{"compound": "hexagonal La2O3", "space_group": "P-3m1", "system": "Ge on La's site next to interstitial O, charge 0, spin 1/2, about C1 symmetry, nucleus: La with 7 O at 2.36 to 2.72 Å, 2.49 Å from the atom with the most spin", "method": "r2SCAN on HSE06 geometries", "remark": "this charge is never the stable one", "∫(ρ↑ − ρ↓) dV over the atom's Voronoi cell [electrons]": 0.018}
{"compound": "cleavage of AlHI2* into AlI2* and H* on the Al/Cu-terminated (101) surface of θ-phase CuAl2", "method": "harmonic transition-state theory on optB88-vdW//rev-vdW-DF2", "remark": "the same calculation in rev-vdW-DF2 missed its lab check on barriers", "base-10 logarithm of the forward reaction rate constant in s⁻¹ at 200 °C": 10.3, "base-10 logarithm of the forward reaction rate constant in s⁻¹ at 300 °C": 10.7, "base-10 logarithm of the forward reaction rate constant in s⁻¹ at 400 °C": 11.0, "log10(k_rev/s⁻¹) at 300 °C, per site at unit coverages": 10.5, "log10 of the reaction probability per incident gas molecule at 300 °C": 0.0}
{"compound": "adsorbate-free IrO2(110)", "system": "etch step *OH + *OH → *O + H2O(g) (H2O forming from OH and a neighbouring OH; once the site has reacted with 2 HBr), 1.20 nm^2 surface supercell", "method": "rev-vdW-DF2//r2SCAN+rVV10", "remark": "not checked against measurements; its electronic state is in doubt; other bonds change too; the initial surface may have a lower form", "E_rxn to the separated products, best site found [eV]": 2.34}
{"compound": "amorphous indium zinc oxide with an atomic In:Zn ratio of 1:2", "system": "Zn atom (bonded to 4 O; 3.89 Å from the defect) at an O vacancy holding one H (charge -1; as H on metal; the missing O was bonded to 4 Zn; nearest metals Zn at 1.7 Å, Zn at 1.8 Å, Zn at 2.3 Å, Zn at 3.2 Å and Zn at 3.4 Å)", "method": "HSE06 on r2SCAN geometries", "remark": "such values missed their lab check; a learned potential made the glass; it may ionize in a larger cell; metals trap two of the electrons, and in HSE06 such forms are almost never as stable as charge +1; includes a lasting rearrangement of the glass", "electric quadrupole interaction constant C_Q(⁶⁷Zn) [MHz]": 10.7}
{"compound": "IrH(CO)4(ads) → Ir(CO)4(ads) + H(ads) on Ir(111) at a NH precoverage of 5.8 nm⁻²", "system": "cell cross-section 1.03 nm^2", "method": "harmonic transition-state theory on optB88-vdW//rev-vdW-DF2", "remark": "the same calculation in rev-vdW-DF2 missed its lab check on clean surfaces' barriers; the layer rearranges into a higher form than its reference, and a lower one may exist; an adsorbed state may be short-lived; may be too fast, as any rise to the separated fragments isn't counted", "base-10 logarithm of the forward reaction rate constant in s⁻¹ at 200 °C": 12.3, "base-10 logarithm of the forward reaction rate constant in s⁻¹ at 300 °C": 12.5, "base-10 logarithm of the forward reaction rate constant in s⁻¹ at 400 °C": 12.7}
{"compound": "a-HfO2-coated WSe2 monolayer", "system": "Hf atom (bonded to 7 O at 2.05 to 2.54 Å and 1 F at 2.08 Å; bonded to the added F; 3.0 Å into the amorphous HfO2 from the interface) at an O dangling bond (backed by two Hf) with F in place of the O (charge 0; 1.4 Å into the amorphous HfO2 from the interface) in a stack", "method": "r2SCAN ΔSCF on HSE06+D3(BJ) geometries", "remark": "atoms' shifts narrowly missed their lab check; one small model of the interface; the frozen core made Hf's shifts 21% too large in test molecules", "Hf 4f CLS vs. mean BE inside defect-free a-HfO2 [eV]": 0.89}
{"compound": "surface reaction N2H4(ads) → 2 NH2(ads) on Ru(10-15) with 1.8 preadsorbed Cp ligands per nm²", "system": "surface cell area 1.69 nm²", "method": "optB88-vdW//rev-vdW-DF2", "remark": "the same calculation in rev-vdW-DF2 missed its lab check on clean surfaces' barriers", "forward activation barrier from the adsorbed reactant [eV]": 0.19, "reverse E_a relative to isolated adsorbed products [eV]": 2.63}
{"compound": "wurtzite AlN", "space_group": "P63mc", "system": "B on Al's site next to B on Al's site, charge -1, spin 1/2, about C1 symmetry, nucleus: Al with 4 N at 1.89 to 1.94 Å, 2.47 Å from the atom with the most spin", "method": "PBEsol on HSE06 geometries", "remark": "this charge is never the stable one; the isotropic part lacks core polarization", "a_iso(²⁷Al) [MHz]": -1.01, "b(²⁷Al) = (A_∥ − A_iso)/2 [MHz]": 6.20}
{"compound": "SiO2 (amorphous, surface OH: 4.1 nm⁻²)", "system": "band of the N-C stretch of CH2 bonded to C and N (mixed with the C-C stretch of CH3 bonded to C; 2 modes per cell) at the reacting site after the step O-H* + Hf(NEtMe)4 → O-Hf(NEtMe)3* + HNEtMe, supercell cross-section 1.5 nm²", "method": "r2SCAN+rVV10", "remark": "one small patch, and a learned potential made the glass; the product may have lower forms", "mean bond distance of the stretching bonds [angstrom]": 1.466, "Cartesian interatomic force constant along the bond [eV/Å²]": 17.6, "portion of the band attributable to the stated motion [%]": 32}
{"compound": "P on Se's site beside P on Se's site in the same plane in free-standing monolayer 2H-WSe2", "method": "DFT-HSE06", "remark": "not checked against measurements", "formation energy when neutral (from black P and solid Se) [eV]": 3.08}
{"compound": "m-hafnia", "system": "lanthanum–niobium defect pair (La_Hf–Nb_Hf), charge -1, spin 1/2, about C1 symmetry, nucleus: La with 7 O at 2.25 to 2.44 Å, part of the defect, 3.34 Å from the atom with the most spin", "method": "DD-PBE0 on HSE06 geometries", "∫(ρ↑ − ρ↓) dV over the atom's Voronoi cell [electrons]": 0.001}
{"compound": "AlMe2(OiPr) adsorbed on bare GaAs(110)", "system": "undissociated, 0.74 molecules/nm²", "method": "r2SCAN+rVV10", "remark": "this method missed its lab check; counts from the monomer, though the vapour can be largely dimers", "E_ads (negative for stable adsorption) [eV]": -1.80}
{"compound": "bare TaN(100) in the cubic structure following oxygen adsorption, 10.4 × 10¹⁴ cm⁻² O added", "system": "removal of one surface atom as NO(g), 0.77 nm^2 surface supercell", "method": "r2SCAN+rVV10", "remark": "not checked against measurements; a lower structure may exist; a rebuilt layer, which a real surface needn't reach; an upper bound; r2SCAN+rVV10's magnetism here may be an artefact; the slab may be too thin; the starting surface has a lower form", "ΔE_removal at the most favorable site found, with any ligands drawn from the surface [eV]": 8.36}
{"compound": "scission by aqueous OH⁻ of the Sn–N bond in a Sn(OH)3-NHSn(OH)3 cluster modeling the oxidized surface of tin nitride", "system": "reactants plus 3 explicit H2O, etchant conc. 1 M, hydrolysis route", "method": "LC-ωPBE-D3(BJ)/SMD//B3LYP-D4", "remark": "this method missed its lab check; includes the metal's uptake of water; the metal may hold too few waters; forms with a further bridge, which can be much lower, were left out", "G_rel of the reactant complex (RC) at 25 °C, with the infinitely separated reactants set to zero [kJ mol⁻¹]": -146.9, "Gibbs free energy of activation for Sn–N bond cleavage at 25 °C relative to the separated reactants [kJ mol⁻¹]": -81.5, "G_rel of the product complex (25 °C, reference: infinitely separated reactants) [kJ mol⁻¹]": -149.1}
{"compound": "dissociation of adsorbed CH3CHNHCH3 into adsorbed CH3CNHCH3 and H on the Co/Si-terminated CoSi2(110) surface", "method": "rev-vdW-DF2", "remark": "this method missed its lab check", "forward activation barrier from the adsorbed reactant [eV]": 1.11}
{"compound": "beta-gallium(III) oxide", "space_group": "C2/m", "system": "beryllium–titanium defect pair (Be_Ga–Ti_Ga), charge 0, on the Ga site with 4 O at 1.84 to 1.87 Å and the Ga site with 6 O at 1.94 to 2.08 Å, atom: O with 1 Ti at 1.81 Å, 1 Be at 1.87 Å and 1 Ga at 2.03 Å, 1.8 Å from the defect", "method": "PBEsol ΔSCF on r2SCAN geometries", "remark": "such values missed their lab check", "O 1s core-level shift relative to the same site in the perfect crystal [eV]": -0.14, "ΔE_B(O 1s) relative to the perfect-crystal O site average [eV]": -0.36}
{"compound": "SiH2Cl2 adsorbed on Si-terminated IrSi(011) (axes b < a < c) precovered with 4.4 PF3 per nm²", "system": "cell cross-section 1.57 nm^2", "method": "RPBE//rev-vdW-DF2", "remark": "the same calculation in rev-vdW-DF2 missed its lab check on clean surfaces; an adsorbed state may be short-lived", "E_ads − E_ads(clean surface), positive if weaker [eV]": -0.05}
{"compound": "short-circuited TiN(111)/HfO2(100)/TiN(111) heterostructure with N-terminated TiN and with HfO2 in the tetragonal P42/nmc phase", "system": "8 cation planes thick, clamped to the polar phase's lattice, pseudocubic indices, fourfold axis in the plane along the polar phase's long axis, rock-salt TiN strained to fit the film, abrupt single-domain model, at the narrower of its two interfaces", "method": "r2SCAN+rVV10", "remark": "not checked against measurements; an electrode reconstructed; the film reconstructed here", "d(outermost film cations–first electrode plane) [angstrom]": 3.20, "buckling of the interfacial electrode plane [angstrom]": 0.30, "net Bader charge on the half of the electrode adjacent to the interface [e/nm²]": -0.04, "average Bader charge of the film's outermost O atoms [e]": -1.28, "signed distance from the film's outermost cation plane to its outermost oxygen atom (outward positive) [angstrom]": 0.81}
{"compound": "gas-phase formation of ReClF5 and BCl2F from ReF6 and BCl3 via ligand exchange", "method": "transition-state theory with Eckart tunneling on PW6B95-D3(BJ)//ωB97X-D3(BJ)", "remark": "not checked against measurements; strong spin-orbit coupling is left out", "log₁₀ of the rate coefficient in cm³ molecule⁻¹ s⁻¹ at 100 °C in the high-pressure limit": -26.5, "log₁₀ of the rate coefficient in cm³ molecule⁻¹ s⁻¹ at 200 °C in the high-pressure limit": -24.0, "log₁₀ of the rate coefficient in cm³ molecule⁻¹ s⁻¹ at 300 °C in the high-pressure limit": -22.3, "log₁₀ of the rate coefficient in cm³ molecule⁻¹ s⁻¹ at 400 °C in the high-pressure limit": -21.1}
{"compound": "gas-phase protolysis TaH3Cp2 + CH3C(O)OH → TaH3(CH3C(O)O)Cp + CpH", "method": "PW6B95-D3(BJ)//ωB97X-D3(BJ)", "remark": "the same calculation in ωB97M-V missed its lab check on transition metals' reaction enthalpies", "ΔH_r(T = 298 K) [kJ mol⁻¹]": 81.4}
{"compound": "gas-phase dissociative electron attachment e⁻ + Zr(NHMe)(NMe2)3 → Zr(NHMe)(NMe2)2⁻ (rearranged) + NMe2", "method": "r2SCAN-D4//ωB97X-D3(BJ)", "remark": "not checked against measurements", "thermochemical threshold E_th(0 K) [eV]": 3.44}
{"compound": "NiF2(110)", "system": "reaction Ni* + 2 F* + 2 Si(CH3)3(OCH3)(g) → Ni vacancy + Ni(OCH3)2(g) + 2 SiF(CH3)3(g) at a top Ni atom (originally bonded to 5 F), 1.20 nm^2 surface supercell", "method": "rev-vdW-DF2//r2SCAN+rVV10", "remark": "r2SCAN+rVV10 missed its lab check on which materials etch", "overall reaction energy, normalized per atom removed [eV]": 3.03}
{"compound": "wurtzite GaN alloyed with Mg and Ti at 16.7% and 16.7% of the cation sites, respectively", "system": "film orientation (0001), -2% biaxial strain, Ga32Mg8Ti8N48 simulation cell, one quasi-random structure", "method": "r2SCAN+rVV10", "average Bader charge per Mg atom [e]": 1.70}
{"compound": "the aqueous reaction Si(OCH3)(OSiH3)3 + H3PO4 → Si(OCH3)(OSiH3)2(OP(O)(OH)2) + SiH3(OH)", "system": "undissociated molecules at 1 mol/L in pure water, no explicit solvent", "method": "r2SCAN-D4/SMD//B3LYP-D4", "remark": "checked against only a few measurements", "reaction Gibbs energy Δ_rG at 25 °C [kJ mol⁻¹]": 8.7}
{"compound": "Al3Ni2", "space_group": "P-3m1", "system": "vacancy-assisted rhenium migration, Ni-site substitutional–vacancy pair, vacancy also on the Ni site", "method": "PBEsol on r2SCAN geometries", "remark": "not checked against measurements; activation energies built on it missed their lab check", "E_m in the (001) plane [eV]": 2.55, "upper bound on the 3D migration barrier [eV]": 2.76, "peak energy of the highest impurity–vacancy exchange step, measured from the most strongly bound impurity–vacancy pair [eV]": 2.55}
{"compound": "the gas-phase protolysis SiH2I2 + CH3CH2OH → SiH2IOCH2CH3 + HI", "method": "PW6B95-D3(BJ)//ωB97X-D3(BJ)", "remark": "the same calculation in ωB97M-V missed its lab check on activation energies", "enthalpy of activation at 298 K (singlet pathway, from separated reactants) [kJ mol⁻¹]": 18.8}
{"compound": "V2N", "space_group": "P-31m", "system": "Mg migration by the vacancy mechanism, on V's site, paired with a vacancy of V", "method": "optB86b-vdW on r2SCAN geometries", "remark": "the same calculation in r2SCAN missed its lab check", "E_a for diffusion at constant c_v [eV]": 2.45}
{"compound": "monoclinic ZrO2", "space_group": "P21/c", "system": "Ni on Zr's site, charge 0, spin 1, about C1 symmetry, nucleus: O with 1 Ni at 1.86 Å and 2 Zr at 2.07 to 2.08 Å, 1.86 Å from the atom with the most spin", "method": "DFT-HSE06", "remark": "a lower, rearranged state exists", "isotropic hyperfine interaction with the oxygen-17 nucleus [MHz]": -2.16, "uniaxial hyperfine constant b of the oxygen-17 nucleus (A∥ = a + 2b) [MHz]": 4.71, "C_Q(¹⁷O) [MHz]": -6.26, "asymmetry parameter η": 0.27, "∫(ρ↑ − ρ↓) dV over the atom's Voronoi cell [electrons]": -0.057, "p contribution to the site's PAW-sphere spin magnetisation [electrons]": -0.050}
{"compound": "Mo(110) with one threefold-site O atom per two top-layer Mo atoms (2×1 periodicity)", "system": "surface Mo atom (bonded to 2 O and 10 Mo, and to O of the adsorbate; 1.0 Å below the adsorbate-free surface's top heavy atom) beside reacted Ti(OiPr)4 (split into C9H21O3Ti (on Mo and O) and C3H7O (on Mo)), adsorbed at a surface density of 0.55 × 10¹⁴ per cm²", "method": "r2SCAN on r2SCAN+rVV10 geometries", "remark": "other products may be lower", "ground-state Bader charge of Mo [e]": 0.72, "Bader charge of Mo with the core hole (hole charge included) [e]": 0.28}
{"compound": "Sr/Ta co-substituted Pca2₁ HfO2 (Sr on 6.25% of cation sites, Ta on 12.5% of cation sites)", "system": "no applied stress, Hf26Ta4Sr2O64 quasirandom supercell (one configuration), homogeneous reversal via polar-spacer layer interchange", "method": "HSE06 on r2SCAN+rVV10 geometries", "calculated energy band gap (at the transition state) [eV]": 5.43}
{"compound": "gas-phase oxidative addition Rh(EtCp)(CO) + H2S → RhH(EtCp)(SH)(CO)", "method": "ωB97X-D3(BJ)", "entropy change of the reaction at 298 K and 1 bar [J/(mol K)]": -162.6, "ZPE correction to ΔH_rxn [kJ mol⁻¹]": 12.0}
{"compound": "SiO2 on (110)-oriented Si", "system": "O atom (bonded to 2 Si at 1.61 to 1.65 Å with an angle of 153°; 3.2 Å from the defect's centre; 0.4 Å into the amorphous SiO2 from the interface) at interstitial O (charge 0; 0.3 Å into the Si from the interface) in a stack", "method": "HSE06 ΔSCF", "remark": "atoms' shifts narrowly missed their lab check; one small model of the interface", "O 1s CLS vs. the same atom with the defect absent [eV]": -0.02}